Calculated properties

crystal; symmetry; method; energy of formation [eV/atom]
F2GaH2N; P2_12_12_1, #19; vdW-DF3-opt2; -1.5
P2SSeSi2Ti; Pnma, #62; r2SCAN meta-GGA; -0.7